Computed values

According to DFT (r2SCAN), barium-site gadolinium in Ruddlesden-Popper Ba2ZrO4 (1 in 10) has a ΔE_sub of 1.12 eV.
According to BLYP, orthorhombic LaTiMnB2 (F222) (remark: doubtful: it includes the strain energy of another functional's geometry) has an energy relative to the composition-weighted average of LaMn2B2 and LaTi2B2 in their I4/mmm forms of 56.48 meV atom⁻¹.
According to DFT (r2SCAN), nickel-site palladium (next to 4 Co, 2 Fe, 2 Mn and 4 Ni) in tetragonal MnFeCo2Ni4 (P-4m2) (1 in 16) has an a of 3.566 Å, a cell length c of 7.075 Å, a mean distance between the dopant and its 12 nearest neighbours of 2.561 Å and an atomic volume change ΔΩ/Ω0 of 1.670 %.
At the SOGGA level, a neutral aluminum-on-antimony antisite defect in orthorhombic In5AlP4Sb2 (Pmm2) (24-atom cell, from the pure elements) (remark: doubtful: it includes the strain energy of another functional's geometry) shows a defect formation energy of 1.89 eV.
According to r2SCAN+rVV10, a free-standing 2D crystal of triclinic NiTa2F12 (P-1) (1 layer) has an electron affinity (EA) of 5.00 eV.
According to r2SCAN+rVV10+SOC, a neutral tantalum-on-palladium antisite defect in orthorhombic Ta2Pd (Fmmm) (27-atom cell) has an electronic DOS in a window of about ±0.4 eV centered on the Fermi energy of 0.802 states/eV per atom.
At the DFT (PBEsol) level, indium-site tin in tetragonal ordered In0.25Ga0.75 (P4mm) (1 in 8) shows a ΔE_sub of -0.05 eV.
At the LAK level, a neutral F interstitial in RbBeCl3 (Cmc21) (30-atom cell) shows a calculated largest eigenvalue gap in the neighborhood of the Fermi level of 4.724 eV and a calculated energy gap between occupied and unoccupied states of 1.312 eV.
According to BLYP+D3, boron-site germanium (site 1 of 2) in beta-zinc tetraborate (1 in 16) (remark: doubtful: it includes the strain energy of another functional's geometry) has a ΔE_sub of 5.96 eV.
At the DFT (PBEsol) level, magnesium-site gold in orthorhombic magnesium germanium nitride (Pna21) (1 in 8) (remark: doubtful: the moment doesn't fit the electron count, so bands are partly filled on this k-mesh) shows a total magnetization of the cell of 0.852 μB and a max. atomic spin moment ms of 0.239 μB.
At the hybrid DFT (HSE06) level, the (10-10) surface of CsIBr2 (R-3m) (3.7 Å film) (remark: doubtful: a label or description may not fit the structure that was computed) shows an ionization potential of 7.18 eV.
At the HLE17 level, monoclinic CoAlCl6 (C2) shows a calculated direct band gap of 1.884 eV.
According to hybrid DFT (HSE06), the (010) surface of Ta4CN (C2/m) (7.7 Å film) has a calculated bandgap of 0.00 eV.
At the hybrid DFT (HSE06) level, trigonal RbGeO6I (P312) shows a calculated largest eigenvalue gap in the neighborhood of the Fermi level of 4.615 eV and a calculated energy gap between occupied and unoccupied states of 4.615 eV.
According to DFT (PBEsol), orthorhombic TaNb2Mo2Si10 (Fmmm) has an electronic DOS in a window of about ±0.4 eV centered on the Fermi energy of 0.287 states/eV per atom, a Hill shear modulus of 158.3 GPa, a VRH-averaged elastic modulus E of 375.0 GPa, a Poisson's ratio (Voigt–Reuss–Hill average) of 0.184, a polycrystalline longitudinal sound velocity of 7.844 km s⁻¹ and a S-wave velocity of the polycrystalline material of 4.879 km s⁻¹.
At the AM05 level, In substituting for Ti (next to 9 Pd and 5 Ti) in Ti3Pd5 (P4/mmm) (16.7% In) shows an electronic DOS in a window of about ±0.4 eV centered on the Fermi energy of 0.685 states/eV per atom.
At the DFT (PBEsol) level, a neutral Ga vacancy in Ga2TaSbO8 (Cmmm) (24-atom cell, from the pure elements) shows a defect formation energy of 10.23 eV.
At the DFT (r2SCAN) level, the (100) surface of tetragonal Mg2LaZn4 (I4/mmm) (10.4 Å film) shows an E_surf of 1.08 J/m2.
According to DFT (r2SCAN), the (001) surface of orthorhombic FeRh2Al8 (Immm) (5.3 Å film) (remark: not the ground state) has an E_vac − EF of 4.35 eV.
At the DFT (PBEsol) level, the neutral niobium vacancy in trigonal NbTi2Si3C6 (P3m1) (48-atom cell, from the pure elements) shows a defect formation energy of 4.19 eV.
According to hybrid DFT (HSE06), the (010) surface of imiterite (Ag2HgS2) (15.7 Å film) has a calculated direct band gap of 1.585 eV.
At the hybrid DFT (HSE06) level, the (100) surface of monoclinic Au4Cu5Zn (C2/m) (13.4 Å film) (remark: doubtful: it includes the strain energy of another functional's geometry) shows an E_surf of 1.18 J/m2.
According to DFT (PBEsol), the (001) surface of tetragonal AuAl8 (I4/mmm) (8.0 Å film) has an E_vac − EF of 4.45 eV.
At the DFT (r2SCAN) level, As substituting for Se (site 2 of 2) in In4S3Se3 (C2) (1 in 9) shows an a of 11.76 Å, a b lattice parameter of 6.792 Å, a cell length c of 7.159 Å, a mean distance between the dopant and its 4 nearest neighbours of 2.721 Å and an atomic volume change ΔΩ/Ω0 of 0.128 %.
According to DFT (r2SCAN), tetragonal Ra2VNbO6 (I4/mmm) (remark: not the ground state) has an electronic DOS in a window of about ±0.4 eV centered on the Fermi energy of 0.296 states/eV per atom, a spin polarization ratio near the Fermi energy of 99.95 % and a max. atomic spin moment ms of 1.790 μB.
According to SCAN+rVV10, selenium-site arsenic (next to 5 Ba and 1 Ca) in orthorhombic ordered Ba0.75Ca0.25Se (Cmmm) (1 in 16) has a calculated largest eigenvalue gap in the neighborhood of the Fermi level of 1.169 eV and a calculated energy gap between occupied and unoccupied states of 0.266 eV.
According to DFT (r2SCAN), a neutral H vacancy (4-fold site) in FrNaH2 (P4/nmm) (32-atom cell, from the pure elements) has a defect formation energy of 1.05 eV.
At the DFT (LDA) level, the (110) surface of orthorhombic ZrSnTe4 (Imma) (14.0 Å film) shows a calculated bandgap of 0.00 eV.
According to hybrid DFT (HSE06), Y2Zn3 (Cmcm) has an electronic DOS in a window of about ±0.4 eV centered on the Fermi energy of 0.681 states/eV per atom.
At the DFT (PBEsol) level, the neutral carbon vacancy (site 2 of 3) in orthorhombic Si6C5Ge (C222) (72-atom cell, from the pure elements) shows a defect formation energy of 2.25 eV.
At the DFT (r2SCAN) level, phosphorus-site selenium in triclinic Sc6P2Te3S (P-1) (1 in 6) shows an a of 3.903 Å, a b lattice parameter of 8.007 Å, a cell length c of 8.909 Å, a mean distance between the dopant and its 6 nearest neighbours of 2.740 Å and an atomic volume change ΔΩ/Ω0 of 0.513 %.
According to r2SCAN+D3(BJ)-ATM, monoclinic copper germanium sulfide has a V/N of 18.0 A^3/atom.